Relaxed structures from a DFT study of Nb on Sn's site next to Zn on Sn's site in SnO2 (P42/mnm)

They can include metastable forms, forms that only their symmetry keeps from distorting, and reference structures, such as a clean host or a free molecule. Many lattices were held, and may come from another functional. Learned potentials proposed many of the starting structures, and made any amorphous part.

A supercell with the defect (1 Nb, 80 O, 38 Sn and 1 Zn atoms, charge +1, net moment 2 μB), relaxed in HSE06:
120
Lattice="9.5191 -4.7596 -6.4013 -4.7596 -9.5191 6.4013 -9.5191 4.7596 -6.4013" pbc="T T T"
O 0.961 -0.935 -11.344
O 1.453 -3.269 -9.61
O -1.515 -1.468 -9.605
Zn 0.083 -0.381 -9.589
O -3.28 1.453 -9.599
O -3.859 -5.693 -7.992
O -0.908 -3.831 -7.998
O 3.839 -3.846 -8.011
Sn -2.382 -2.394 -8.016
Sn 2.397 -2.375 -7.992
O -3.838 -0.931 -7.997
O -5.665 0.93 -8.006
O 0.981 -0.927 -7.935
O -3.307 -8.071 -6.392
O -1.445 -6.193 -6.432
O 3.3 -6.217 -6.402
Sn -4.771 -4.752 -6.404
Sn 4.755 -4.755 -6.401
Sn 0.027 -4.739 -6.405
O -3.293 -3.313 -6.398
O 1.487 -3.306 -6.38
O 6.176 -3.267 -6.404
O -6.222 -1.46 -6.402
O -1.454 -1.439 -6.416
Sn 0.085 -0.075 -6.354
Sn -4.76 -0.007 -6.408
O -8.021 1.436 -6.405
O -3.291 1.455 -6.418
Nb -4.769 -9.508 -6.283
O -5.709 -8.556 -5.028
Sn -2.331 -7.08 -4.853
O -0.964 -8.598 -4.778
O 3.824 -8.607 -4.81
Sn -7.165 -7.112 -4.809
Sn 2.38 -7.136 -4.8
Sn 7.128 -7.146 -4.787
O -3.854 -5.72 -4.789
O 0.906 -5.688 -4.795
O 5.681 -5.683 -4.812
O -5.68 -3.84 -4.799
O -0.92 -3.837 -4.8
O 3.851 -3.845 -4.786
Sn -7.141 -2.375 -4.8
Sn -2.373 -2.373 -4.805
Sn 2.413 -2.39 -4.782
O -8.587 -0.911 -4.793
O -3.826 -0.924 -4.806
O -5.657 0.909 -4.796
Sn -7.098 2.356 -4.807
O 0.956 -0.94 -4.742
O -1.457 -10.965 -3.211
Sn 0.021 -9.534 -3.204
Sn 4.741 -9.522 -3.201
O -3.376 -8.099 -3.212
O 1.45 -8.059 -3.204
O 6.198 -8.092 -3.202
O -6.197 -6.242 -3.196
O -1.478 -6.221 -3.202
O 3.298 -6.219 -3.2
Sn 4.77 -4.773 -3.196
Sn -9.551 -4.715 -3.206
Sn -4.763 -4.744 -3.201
Sn 0.013 -4.743 -3.198
O -8.068 -3.288 -3.199
O -3.293 -3.307 -3.2
O 1.47 -3.298 -3.185
O -6.2 -1.472 -3.2
O -1.452 -1.459 -3.19
O -10.982 -1.446 -3.202
Sn -9.515 0.015 -3.201
Sn -4.742 -0.014 -3.197
Sn 0.001 -0.003 -3.16
O -3.282 1.446 -3.2
Sn 2.385 -11.907 -1.593
O 0.921 -10.435 -1.602
O -5.695 -8.584 -1.573
O -0.955 -8.603 -1.62
O 3.829 -8.594 -1.602
Sn -7.218 -7.064 -1.608
Sn -2.323 -7.091 -1.551
Sn 2.375 -7.139 -1.601
O -3.845 -5.72 -1.62
O 0.9 -5.696 -1.602
O -8.62 -5.627 -1.607
O -10.463 -3.82 -1.588
O -5.686 -3.849 -1.597
O -0.918 -3.839 -1.594
Sn -11.912 -2.366 -1.611
Sn -7.142 -2.372 -1.6
Sn -2.372 -2.38 -1.595
Sn 2.385 -2.362 -1.593
O -8.585 -0.906 -1.606
O -3.82 -0.92 -1.588
O 0.913 -0.897 -1.539
O -1.427 -10.988 0.019
O 3.266 -10.933 -0.003
Sn 0.002 -9.52 -0.001
O 1.444 -8.054 0
O -3.321 -8.035 -0.014
O -10.938 -6.231 0.001
O -6.212 -6.232 -0.02
O -1.447 -6.194 0.033
Sn -4.761 -4.76 -0.001
Sn -9.533 -4.739 0.01
Sn 0.024 -4.744 0.008
O -8.078 -3.287 0.003
O -3.291 -3.309 -0.003
O -1.421 -1.44 0.007
O 0.915 -10.413 1.621
O -5.653 -8.622 1.603
O -0.945 -8.584 1.586
Sn -7.12 -7.163 1.594
Sn -2.397 -7.128 1.614
O -8.586 -5.678 1.589
O -3.855 -5.687 1.596
O -0.909 -3.823 1.595
O -1.449 -10.964 3.216
O -3.311 -8.059 3.209
O -6.215 -6.235 3.2
O -5.658 -8.611 4.867
